Task: estimate the HSE06-D3//r2SCAN+rVV10 result for PH3 on the pristine SrO-terminated (001) surface of tetragonal SrTiO3 (coverage 0.83 per nm², intact) (remark: not checked against measurements; the real surface's reconstruction is left out).
Answer: binding energy to the surface (negative if bound) -0.53 eV

Q: What does r²SCAN give for Rh diffusion via vacancies in diniobium nitride in P-31m (on Nb's site, paired with a vacancy of Nb)?
A: The Q_B(Rh, TS) from Bader charge analysis is -0.46 e, the magnetic moment of Rh at the transition state is 0 μB, the relaxation volume at the saddle point is -3.9 Å³ and the d_min(Rh-N) at the TS is 2.04 angstrom.

Task: estimate the HSE06 on r2SCAN+rVV10 geometries result for TiO2:Bi,Ta (α-PbO2 type, 1 Bi_Ti + 1 Ta_Ti per 16 f.u.) (lowest arrangement found, stress-free, space group P1) (remark: not checked against measurements; the α-PbO2-type cell's phonons weren't tested).
Answer: computed E_gap 2.96 eV

Task: estimate the ωB97M-V/C-PCM//B3LYP-D4 result for the aqueous cleavage of the Si-N bond of Si(SiH3)2(NH2)-NHSiH3 (a cluster model of silicon-rich nitride) by water (helped by H3PO4) (3 further explicit waters, etchant at 1 mol/L, associative path) (remark: this method missed its lab check).
Answer: free energy of the pre-reaction complex with respect to the isolated reactants at 25 °C 9.8 kJ mol⁻¹, ΔG(INT1, adduct) at 25 °C relative to separated reactants -2.9 kJ mol⁻¹, Gibbs free energy change from the isolated reactants to the second transition state (hydrogen transfer) at 25 °C 10.6 kJ mol⁻¹, Gibbs free energy of the second intermediate (adduct) relative to the separated reactants at 25 °C -14.2 kJ mol⁻¹, free energy of the Si–O bond-forming transition state TS3 relative to the isolated reactants at 25 °C 18.4 kJ mol⁻¹ and free energy of adduct intermediate IM3 with respect to the isolated reactants at 25 °C 15.5 kJ mol⁻¹

Task: estimate the RPBE result for an intact Ge-O bond near the HfO2/Ge interface on the (001) face (0.0 Å into the Ge from interface 1, the upper (001) face of Ge against HfO2, total charge 0, reaction: Ge-O + H2 → Ge-H + H-O) (remark: one path at one site in one model; the bonds that change differ from those named; an end point may not be fully relaxed; not checked against measurements).
Answer: forward activation energy 1.57 eV, activation energy for the reverse reaction, E_a,r 1.50 eV and energy difference between final and initial states, E_f − E_i 0.07 eV

Q: What does r²SCAN give for He migration by the interstitial mechanism in Ta in Im-3m (path: the lowest for long-range travel) (remark: the same calculation in PBEsol missed its lab check)?
A: The lowest principal value of the elastic dipole difference, saddle point minus orientation-averaged ground state (positive = expansive) is 0.0 eV, the intermediate principal value of the saddle-point elastic dipole tensor relative to the orientation-averaged ground state (positive = expansive) is 0.2 eV and the ΔP_max, largest principal elastic dipole of the transition state after subtracting the orientation-averaged ground-state dipole (positive for dilatation of the crystal) is 1.2 eV.

Q: What does r²SCAN give for ZnSe:Br (F-43m, [Br] = 1.4×10²¹ cm⁻³, 6.25% of the Se sublattice) (periodic array of neutral dopants, at the undoped r2SCAN lattice, no spin-orbit coupling) (remark: not checked against measurements)?
A: The doping-induced valence band edge shift (aligned at the host cores) is -0.117 eV, the unfolded spectral weight of the valence band maximum is 95 %, the VBM weight on Br is 1.7 %, the doping-induced conduction band edge shift (aligned at the host cores) is -0.118 eV, the CBM spectral weight is 99 % and the Br character of the CBM is 2.1 %.

Q: What does PBEsol with a finer k-mesh on r2SCAN+rVV10 geometries give for a short-circuited Mo(110)/wurtzite Al0.67Sc0.33N(0001)/Mo(110) capacitor (8 cation planes thick, ordered alloy with zigzag chains of the rarer cation, bcc Mo strained to fit the film, abrupt single-domain model, polarized from bottom to top, with one N vacancy in the layer of cation plane 7 from the bottom, one per 83 Å², neutral cell) (remark: not checked against measurements; includes a slide or shear of the stack)?
A: The formation energy of a vacancy with respect to N2 at 0 K, without correction is 3.93 eV.